DFT results

1. isolated slab with 8 metal-atom layers built from bulk ferroelectric Pca21 Hf0.5Zr0.5O2 in the (101) orientation, polar axis c, Hf and Zr in alternate planes, at -3% biaxial strain, bare: one-shot HSE06 on r2SCAN+rVV10 orbitals and geometries (remark: not checked against measurements) energy of the equally strained crystal that it was cut from relative to the bulk monoclinic (P21/c) phase without strain 144.4 meV per cation